{"compound": "AlNi", "space_group": "Pm-3m", "system": "antimony-for-aluminum substitution (SbAl)", "method": "RPBE", "remark": "not checked against measurements", "relative formation energy of Sb (most stable site = 0) under extreme Ni-rich conditions, at which a native defect forms at no energy cost [eV]": 0.00, "relative formation energy of Sb (most stable site = 0) under extreme Al-rich conditions, at which a native defect forms at no energy cost [eV]": 0.00, "relative formation energy of Sb (most stable site = 0) at chemical potentials midway between the two limits [eV]": 0.00}